Calculated properties

pristine Cu(100), C atom (bonded to H and 2 O) of intact adsorbed HCOOH, surface coverage 0.99 nm⁻² by r2SCAN on r2SCAN+rVV10 geometries => Bader charge on C in the ground state 1.62 e, q_Bader(C) with the core hole (hole charge included) 0.38 e, adsorbate Bader electron gain in the core-hole state (overstates charge transfer) 0.98
a free-standing (-111) film of 6 cation layers cut from monoclinic (P21/c) Hf0.5Zr0.5O2, Hf and Zr in alternate planes, with 2 H2O taken up on each face, doped with 1 Si for Hf per 44 Å² cell, dopants in the second cation layer at the face with the higher vacuum level before doping by r2SCAN+rVV10 (remark: not checked against measurements) => mean CN_eff(Si) 4.0, mean Si–ligand bond length 1.628 Å, average Bader charge on the silicon atoms 3.21 e, mean change in the vectors of bonds distant from the dopant sites 0.03 Å
threefold-coordinated Ge with a dangling bond, bonded to two Ge and one Si, near the interface of SiO2 on strain-relaxed Si0.25Ge0.75(001), 0.5 Å into the Si0.25Ge0.75 from interface 2, total charge 0, reaction: Ge-H + H2O → Ge-OH + H2 by RPBE (remark: one path at one site in one model; the products have a lower arrangement; not checked against measurements) => final-state energy minus the summed energies of the separate neutral passivated site and gas-phase H2O molecule 1.32 eV
cristobalite-like GeSe2 (space group I-42d, No. 122), gold atom occupying a germanium lattice site by DD-RSH-CAM => nearest-neighbour Au–Se distance, charge state -1 2.49 Å, off-center distance of the Au dopant, charge state -1 0.03 Å, nearest-neighbour Au–Se distance, charge state -2 2.53 Å, off-center distance of the Au dopant, charge state -2 0.08 Å, nearest-neighbour Au–Se distance, charge state -3 2.47 Å, off-center distance of the Au dopant, charge state -3 0.70 Å
amorphous ternary oxide containing indium and zinc in a mole ratio of 1 to 3, O atom (neighbours Zn at 1.94 Å (which has 3 O), Zn at 2.01 Å (4 O), Zn at 2.02 Å (4 O), Zn at 2.15 Å (4 O); 1.52 Å from the defect) at an O vacancy (charge +2; the missing O was bonded to 4 Zn; nearest metals Zn at 1.8 Å, Zn at 1.9 Å, Zn at 2.0 Å, Zn at 2.1 Å and Zn at 3.0 Å), smeared by 1 eV, energy axis anchored to the peak position measured for ZnO by r2SCAN with half a core hole (remark: not checked against measurements; a learned potential made the glass) => O K-edge XANES peak height (absolute cross section, peak 1 of 3) 1.09 Mb, σ_abs at O K-edge peak 2 of 3 0.98 Mb, absolute height of the 3rd of 3 oxygen K-edge absorption peaks 0.67 Mb
bare a-HfO2 surface, recoil ejection of O from the surface, PKA: O with 3 O–Hf bonds to the surface, depth from topmost atom: 1.21 Å, direction: outward normal, cell: 1.19 nm², temperature: 0 K by PBEsol on r2SCAN geometries (remark: not checked against measurements; a learned potential made the glass) => E_removal (neutral O to infinite separation, unrelaxed) 9.94 eV
gas-phase reaction Mo(OH)Cl4 + H2O → Mo(OH)2Cl3 + HCl by ωB97X-D3(BJ) => length of the first reactant's molybdenum–chlorine bond undergoing reaction 2.32 Å, MBO(Mo–Cl) for the reacting bond in the first reactant 1.05, first reactant's Hirshfeld charge on molybdenum 0.74 e, reacting H-O bond distance in reactant 2 0.96 Å, MBO(H–O) for the reacting bond in the second reactant 1.00
bare tetragonal SrTiO3(001), TiO2-ended, ordered monolayer of the phosphonic acid C10H6F17O3P (R-PO(OH)2 → RPO3H* + H*, R = 1H,1H,2H,2H-perfluorodecyl, H* on a surface anion), 2.2 molecules per square nanometre, with 2 in the computational cell by rev-vdW-DF2 (remark: this kind of calculation missed its lab check; such changes were mostly too negative) => work function change upon coating (vacuum level shift, no band bending) -0.02 eV
gold cluster (n = 6) on a bare RuAl(110) substrate, putative global minimum, unreacted with the surface by r2SCAN+rVV10 (remark: this method missed its lab check; a larger cell may hold a lower, longer shape; the program warned about an electronic state; the slab's magnetism may be an artefact) => Eb = [n E_adatom/slab − E_cluster/slab − (n − 1) E_slab]/n 0.24 eV, detachment energy of one atom to an isolated adatom 0.37 eV, excess energy per atom relative to the bulk metal -0.09 eV, cohesive energy per atom of the adsorbed cluster, including its bonding to the surface, vs. free atoms (positive = bound) 3.91 eV, fragmentation energy, N → 4 + 2 atoms, both fragments adsorbed 0.60 eV, fragmentation energy, N → 3 + 3 atoms, both fragments adsorbed 0.69 eV
the aqueous reaction HCl + HfF3(NH2) → NH3 + HfF3Cl, undissociated molecules at 1 mol/L in pure water, no explicit solvent by PBE0-D3(BJ)/SMD//B3LYP-D4 (remark: checked against only a few measurements) => Gibbs free energy of reaction at 25 °C -86.6 kJ/mol
gaseous CoCp(CO)(OH2), name: aqua(carbonyl)(cyclopentadienyl)cobalt by binary-encounter-Bethe (BEB) theory on G0W0 levels//ωB97X-D3(BJ) (remark: not checked against measurements; a ground state's spin is unsure) => total electron impact ionisation cross-section at 8 eV 0.220 Å², total electron impact ionisation cross-section at 10 eV 1.04 Å², total electron impact ionisation cross-section at 12 eV 1.97 Å², total electron impact ionisation cross-section at 15 eV 3.87 Å², total electron impact ionisation cross-section at 20 eV 7.96 Å², total electron impact ionisation cross-section at 30 eV 14.4 Å²
a shorted capacitor of polar (Pca21) Hf0.5Zr0.5O2 (001) between Mo(110) electrodes, 8 cation planes thick, ordered alloy, bcc Mo strained to fit the film, single domain, polarization counted from cubic fluorite, with Sn in place of all the outermost cations at its top interface, polarized away from the top interface by LDA on r2SCAN+rVV10 geometries (remark: not checked against measurements; an interface reacted) => out-of-plane electric field in the film (negative when opposite to the polarization) -5.0 MV/cm
AlAs, complex of an interstitial hydrogen atom and an interstitial hydrogen atom, charge 0, nearly D2d symmetry, local vibrational mode: the 2nd highest of 3, mainly a rattling of the whole H2 molecule, 2-fold degenerate by PBEsol at r2SCAN's lattice => harmonic wavenumber for a supercell of 64 lattice sites with single-k-point sampling 702 1/cm
bare Ta(110), ordered monolayer of the sulfonic acid C12H26O3S (R-SO3H → RSO3* + ½ H2, R = dodecyl) by rev-vdW-DF2 (remark: not checked against measurements; a small difference, which magnifies errors) => ΔE_rxn per additional molecule for a coverage change from 3.72 to 4.35 nm⁻² (exothermic if negative) -2.9 eV, ΔE_rxn per additional molecule for a coverage change from 4.35 to 5.21 nm⁻² (exothermic if negative) -3.0 eV
A-type La2O3, complex of a hafnium atom occupying a lanthanum lattice site and an oxygen vacancy defect, defect charge +1, at the O position coordinated by 6 lanthanum atoms at 2.73 Å by r2SCAN meta-GGA (remark: such values missed their lab check) => initial-state ΔEB(O 1s) w.r.t. perfect crystal (one atom at r = 3.4 Å from defect center, higher-valued of 2 site types at this r) 0.33 eV, initial-state ΔBE(O 1s) vs. defect-free crystal (single atom at r = 3.6 Å from defect center) 0.11 eV, initial-state ΔBE(O 1s) vs. defect-free crystal (single atom at r = 4.2 Å from defect center) 0.07 eV, initial-state ΔBE(O 1s) vs. defect-free crystal (single atom at r = 4.3 Å from defect center) 0.08 eV
zinc-blende InP (space group F-43m), Be on In's site next to P on In's site, in its lowest form at each charge by DD-r2SCAN => lowest principal elastic dipole moment at charge -1 and EF = Ev (positive sign: defect expands the lattice) -20.7 eV, middle eigenvalue of the elastic dipole tensor, charge state -1, EF at the valence band maximum (positive for lattice expansion) -19.7 eV, highest elastic dipole principal value for the defect with charge -1, Fermi level at the top of the valence band (expansion positive) -2.8 eV